Calculated properties

Formula	Symmetry	System	Method	Remark	Result
clean monoclinic ZrO₂(1̄11) surface	-	C atom (in C4F4; bonded to 2 C and F) of reacted hexafluorobutadiene (split into C4F4 (on O and Zr) and 2 × F (on Zr)), at a coverage of 0.75/nm²	PBEsol ΔSCF on r²SCAN+rVV10 geometries	its lab check passed, but had no case like this; other products may be lower	C 1s core ionization energy (relative to the vacuum level of the surface with no adsorbate, calibrated using one experimental peak) 292.38 eV
the gas-phase reaction TiCl3(NHEt) → TiCl3 + NHEt	-	-	a collision-limit estimate on ωB97M(2)//PBE0-D3(BJ)	not checked against measurements	upper-bound log10 k(p→∞) at 200 °C, with k in s⁻¹ -17.4; upper-bound log10 k(p→∞) at 300 °C, with k in s⁻¹ -11.1; upper-bound log10 k(p→∞) at 400 °C, with k in s⁻¹ -6.6
clean Mo(110)	-	reaction Ru(dmbd)(CO)3 → Ru(CO)3* + dmbd* (Ru(dmbd)(CO)3 = tricarbonyl(2,3-dimethylbutadiene)ruthenium), slab cell with a surface area of 1.12 nm²	optB88-vdW//r²SCAN+rVV10	not checked against measurements	reaction energy with the products still adsorbed and the surface annealed, referenced to the separated reactants -5.17 eV
LiPtAl₂	Fm3̄m, cubic	r²SCAN geometry	r²SCAN with spin–orbit coupling + Boltzmann transport with a constant mean free path	the same calculation in r2SCAN missed its lab check	weak-field ordinary Hall coefficient at 295 K 2.52 ×10⁻¹⁰ m³/C